DFT results

tetragonal Ba2CaSiO5 (No. 111) by HSE06 hybrid DFT (remark: doubtful: it includes the strain energy of another functional's geometry) => mixing energy relative to Ba3SiO5 and Ca3SiO5 in the P-43m structure 56.75 meV atom⁻¹